When SrZn$_2$Sb$_2$ (space group P$\bar{3}$m1, no. 164) (at a pressure of 8 GPa) is calculated with RPBE+SOC (remark: doubtful), the density of states within about 0.2 eV of the Fermi level is 0.038 states/eV per atom.
We ran PBE+D3(BJ) on GeSi3C3Sn (space group P3m1) (+1.6% uniaxial strain along [11-20], other dimensions held) and found that its density of states within about 0.2 eV of the Fermi level is 0.113 states/eV per atom, its energy relative to the unstrained cell is 2.625 meV/atom and its uniaxial stress, positive in tension is 3.796 GPa.